When Cu_Si in alpha-quartz silicon(IV) oxide (charge 0, spin 3/2, about C2 symmetry, nucleus: Cu with 4 O at 1.78 to 1.79 Å, part of the defect and with the most spin) is calculated with PBEsol on HSE06 geometries (remark: transition-metal guests' couplings missed their lab check; much of the isotropic part may be the PAW potential's error; the orbital term is left out, and may be large), the Fermi contact contribution to the ⁶³Cu hyperfine coupling is -158 MHz.
When the Zn_Si–Cuᵢ center in c-elemental silicon (charge +1, spin 1, about C3v symmetry, nucleus: Cu with 1 Zn at 2.34 Å and 6 Si at 2.55 to 2.58 Å, part of the defect, 2.58 Å from the atom with the most spin) is calculated with PBEsol on HSE06 geometries (remark: transition-metal guests' couplings missed their lab check; the ground state is unsure; probably depends on the cell's size; much of the isotropic part may be the PAW potential's error; the orbital term is left out, and may be large), the Fermi contact contribution to the ⁶³Cu hyperfine coupling is -30.2 MHz.